First-principles data

In1 Mg1 Sb1 (space group R3m) / PET-OMAD-S (machine-learned potential) / softest optical mode frequency at q = 0 (negative if unstable): 54.66 1/cm
Cl12 Ni1 Ta2 (space group P-1), -3.6% [100] uniaxial strain / TASK / largest local magnetic moment (spin contribution): 1.615 μB
Ag1 Ga1 O1 S1 (space group C2) / evGW@r2SCAN (remark: doubtful: a label or description may not fit the structure that was computed) / calculated band gap: 1.39 eV
C4 Ge1 Nb2 Ti1 (space group P3m1) / MACE-MPA-0 (machine-learned potential) / elastic modulus C44: 44.16 GPa / Hill-averaged Poisson ratio: 0.400 / longitudinal sound speed in the polycrystalline material: 5.955 km s⁻¹ / S-wave velocity of the polycrystalline material: 2.433 km s⁻¹ / Debye temperature (elastic): 347.4 K
Ga8 Ru1 U2 (space group P4/mmm), +2.4% [001] uniaxial strain / HSE06 (remark: not the ground state; doubtful) / elastic strain energy: 4.932 meV/atom / σ (uniaxial, tension positive): 3.498 GPa
Bi1 Ga1 Nb2 Rh2 (space group I-42d) / HSE12s (remark: doubtful) / effective mass of electrons: 0.26 m_e
Nb1 O4 Ti1 (space group I-4m2), shear strain of +4.5% between the [100] and [001] directions / MACE-MPA-0 (machine-learned potential) / elastic strain energy: 2.993 meV/atom / shear stress component: 1.767 GPa
Ba2 Ir1 O6 Pt1 (space group Fm-3m) / BLYP / N(E) within ~0.2 eV of EF: 1.321 states/eV per atom